Formula; Case; Functional; Remark; A_iso(⁶⁷Zn) [MHz]; Principal ⁶⁷Zn HFCC (smallest in magnitude) [MHz]; Intermediate-magnitude principal value of the ⁶⁷Zn hyperfine tensor [MHz]; ⁶⁷Zn HFC tensor principal value of greatest magnitude [MHz]
amorphous Ga-Zn oxide (Ga:Zn = 1:5); "Zn atom (neighbours O at 1.93, 1.98, 2.01 and 2.09 Å; nearest metal Zn at 2.76 Å; 2.12 Å from the defect) at an O vacancy holding one H (charge 0; as H on metal; the missing O was bonded to 4 Zn; nearest metals Zn at 1.8 Å, Zn at 1.9 Å, Zn at 2.1 Å, Zn at 2.4 Å and Zn at 3.6 Å)"; HSE06 on r2SCAN geometries; "not checked against measurements; a learned potential made the glass; the isotropic part lacks core polarization; this form is never the stable one in HSE06"; 13.7; 12.8; 13.2; 15.1
low-density amorphous InGaZnO4 (5.24 g/cm³); "Zn atom (neighbours O at 1.97, 1.99 and 1.99 Å; nearest metal Ga at 2.89 Å; 1.75 Å from the defect) at an O vacancy with one H 2.5 Å away (charge 0; as H on metal; the missing O was bonded to 1 Ga and 2 Zn; the metals nearest to the vacant site are Ga at 1.7 Å, Zn at 1.8 Å, Zn at 2.2 Å, Ga at 3.5 Å and Zn at 3.6 Å)"; HSE06 on r2SCAN geometries; "not checked against measurements; a learned potential made the glass; the isotropic part lacks core polarization; this form is never the stable one in HSE06"; 282; 272; 273; 301
amorphous oxide of Ga and Zn in the atomic ratio 2:1; "Zn atom (neighbours O at 1.94, 1.95 and 1.98 Å; nearest metal Ga at 3.01 Å; 1.77 Å from the defect) at an O vacancy (charge +1; the missing O was bonded to 2 Ga and 1 Zn; nearest metals Ga at 1.6 Å, Zn at 1.8 Å, Ga at 3.1 Å, Zn at 3.3 Å and Ga at 3.5 Å)"; r²SCAN; "not checked against measurements; a learned potential made the glass; the isotropic part lacks core polarization; this form is never the stable one in HSE06"; 186; 179; 181; 199